DFT results

We ran vdW-DF2 on LaAuCdAs₂ (space group P3m1) and found that its K_0 is 41 GPa. When Mn2Ir3Zn (space group P4/mmm) is calculated with MACE-MPA-0 (machine-learned potential) (remark: not the ground state), the K_0 is 192 GPa. When In₃S₄ (space group P-43m) is calculated with PET-OMat-S (machine-learned potential), the K_0 is 26 GPa. When CaPbHgO₂Cl₂ (space group Cm) is calculated with DFT-PBEsol, the K_0 is 47 GPa. We ran PET-OMAD-S (machine-learned potential) on TaSi₃CGe₃ (space group P3m1) and found that its K_0 is 101 GPa. We ran PET-OMat-S+D3(BJ) (machine-learned potential) on Hf₂CN₄ (space group P-3m1) and found that its K_0 is 176 GPa. We ran HSE06+D3(BJ) on C₄Br₄S₃ (space group P-1) and found that its K_0 is 11 GPa. When CoRhAs₂ (space group Pmc2₁) is calculated with PET-OMat-S (machine-learned potential), the K_0 is 154 GPa. When V₂ZrCo₃ (space group P4/mmm) is calculated with DFT (LDA), the K_0 is 213 GPa. We ran PET-OMAD-S (machine-learned potential) on Cu2HgGeSeS2Te (space group Cm) (on the lattice of Cu2HgSiSeS2Te) and found that its K_0 is 70 GPa. We ran MACE-MPA-0 (machine-learned potential) on Pt₂NiIrAl₆ (space group P3m1) and found that its K_0 is 155 GPa. When IrNiZn₆ (space group Pmm2) is calculated with DFT (r2SCAN), the K_0 is 144 GPa.